Task: estimate the HSE06 result for Sr3AsP2 (P-62m, #189).
Answer: calculated least direct gap 1.79 eV and calculated band gap with spin-orbit coupling 1.02 eV